r2SCAN+rVV10 on rescaled rev-vdW-DF2 geometries gives F diffusing inward at the Si-terminated C49-TiSi₂(021) surface (axes a < c < b, 1.2 F atoms/nm², from its most stable site on the surface to that up to 2.37 Å deep) (remark: not checked against measurements; the real surface would probably be partly covered by its own adatoms) an overall barrier (without zero-point energy) of 3.39 eV.
r2SCAN ΔSCF gives selenium at a substitutional site adjacent to nickel in an interstitial position (Se_{Si}–Niᵢ) in Si-I (charge 0, atom: Se with 4 Si at 2.48 to 2.65 Å, part of the defect) (remark: such values missed their lab check, which had only other elements; one k-point can split like atoms by about 0.3 eV) an initial-state part of the Se 3d shift (relative to Se on Si's site at charge 0) of -0.09 eV.
LAK on r2SCAN geometries gives an O atom (bonded to 3 In and 1 Zn at 2.02 to 2.47 Å) in amorphous In-Ga-Zn-O (In:Ga:Zn = 4:1:1) (defect-free, quenched sample 6) (remark: such values missed their lab check; a learned potential made the glass) a quadrupole coupling C_Q of ¹⁷O of 2.10 MHz.
binary-encounter-Bethe (BEB) theory on G0W0 levels//ωB97X-D3(BJ) predicts that gaseous Si(NEt2) (name: (diethylamido)silicon) (remark: not checked against measurements) has a total electron-impact ionization cross section at 50 eV of 17.6 Å², a total electron-impact ionization cross section at 70 eV of 18.1 Å², a total electron-impact ionization cross section at 100 eV of 17.3 Å², a total electron-impact ionization cross section at 200 eV of 13.3 Å², a total electron-impact ionization cross section at 500 eV of 7.65 Å² and a total electron-impact ionization cross section at 1000 eV of 4.60 Å².
LAK on r2SCAN geometries gives a Zn atom (bonded to 5 O; 2.21 Å from the defect) at an O vacancy (charge +2; the missing O was bonded to 2 In and 2 Zn; nearest metals Zn at 2.2 Å, In at 2.5 Å, Zn at 2.6 Å, In at 2.7 Å and Zn at 3.6 Å) in amorphous In-Ga-Zn-O (In:Ga:Zn = 3:1:1) (remark: such values missed their lab check; a learned potential made the glass) a quadrupole coupling C_Q of ⁶⁷Zn of 33.9 MHz.
r2SCAN predicts that gallium at a substitutional site adjacent to lithium in an interstitial position (Ga_{Ge}–Liᵢ) in Ge-I (at the measured lattice, charge 0) (remark: such values missed their lab check; one k-point can split like atoms by about 0.3 eV) has an initial-state Ge 2p binding-energy shift from the perfect crystal (mean over 3 atoms 2.3 Å from the defect's centre) of -0.23 eV, an initial-state Ge 2p binding-energy shift from the perfect crystal (mean over 3 atoms 3.2 Å from the defect's centre) of 0.10 eV, an initial-state Ge 2p binding-energy shift from the perfect crystal (one atom 3.6 Å from the defect's centre) of -0.32 eV, an initial-state Ge 2p binding-energy shift from the perfect crystal (mean over 3 atoms 3.8 Å from the defect's centre) of 0.12 eV, an initial-state Ge 2p binding-energy shift from the perfect crystal (one atom 4.2 Å from the defect's centre) of -0.05 eV and an initial-state Ge 2p binding-energy shift from the perfect crystal (mean over 3 atoms 5.0 Å from the defect's centre) of -0.08 eV.
ωB97X-D3(BJ) gives the protonolysis reaction TiBr₄(g) + CH₃SH(g) → Ti(CH₃S)Br₃(g) + HBr(g) a Ti-S distance (new bond in the first product) of 2.20 Å, a Ti-S Mayer bond order (new bond in the first product) of 1.35, a Hirshfeld charge on the Ti in the first product of 0.29 e, a H-Br distance (new bond in the second product) of 1.42 Å and a H-Br Mayer bond order (new bond in the second product) of 0.99.
r2SCAN+rVV10 predicts that a surface W atom (bonded to 10 W, and to O of the adsorbate; 0.1 Å above the adsorbate-free surface's top heavy atom) beside intact adsorbed H2O on bare W(110) surface (coverage 0.88 per nm²) has a shortest bond length W-W of 2.75 Å, a longest bond length W-W of 3.18 Å and a bond length W-O (to the adsorbate) of 2.26 Å.
rev-vdW-DF2 gives Ru(101̄0) with O at the transition state for inward diffusion (the most weakly bound atom of an adsorbed layer of 4.3 O atoms/nm² (3 per cell), with the others left on the surface, between its most stable site on the surface and that up to 2.15 Å deep) (remark: the saddle leads to a state with another adatom moved) a largest displacement of a host atom (in the cell, from all its O atoms together) of 1.14 Å and a strain energy of the host lattice (in the cell, from all its O atoms together) of 2.45 eV.
r2SCAN ΔSCF on r2SCAN+rVV10 geometries predicts that an N atom (in C4H12N2Zr; bonded to 2 C and Zr) of the adsorbed product of the step O-H* + O-Zr(NMe2)3* → (O)2Zr(NMe2)2* + HNMe2 (earlier: Zr(NMe2)4 binds at O-H and loses NMe2 as HNMe2) on hydroxylated monoclinic HfO2(-111), with 2.3 terminal OH and 2.3 bridging OH per nm² (coverage 0.76 per nm²) (remark: its lab check passed, but had no case like this; the product may have lower forms) has a core-level N 1s binding energy (from the vacuum level of the adsorbate-free surface, calibrated to one measured line) of 402.61 eV.
r2SCAN molecular dynamics gives one impact of a neutral 25 eV Cl atom on amorphous SiO₂ with a free OH surface concentration of 1.4 × 10¹⁴ cm⁻² (incident along the normal, on a line that passes 0.34 Å from O 0.6 Å below the top and 1.46 Å from Si 1.2 Å below the top, slab at 0 K, depths below the host's highest atom, negative above it) (remark: one trajectory, not a mean; a learned potential made the glass) a kinetic energy of the slab (at 0.8 fs) of 0.00 eV, a kinetic energy of the slab (at 6.2 fs) of 0.00 eV, a kinetic energy of the slab (at 11.5 fs) of 0.02 eV, a kinetic energy of the slab (at 17.2 fs) of 0.80 eV, a kinetic energy of the slab (at 22 fs) of 5.77 eV and a kinetic energy of the slab (at 25 fs) of 10.78 eV.
rev-vdW-DF2 predicts that NH₃(ads) on F-precovered Rh(111) with an F areal density of 11.9 × 10^14 cm⁻² (1.01 nm² cell) has a net Bader charge on the adsorbate of 0.40 e, a work function change on adsorption of -0.54 eV and a highest harmonic wavenumber of the adsorbate of 3293 cm-1.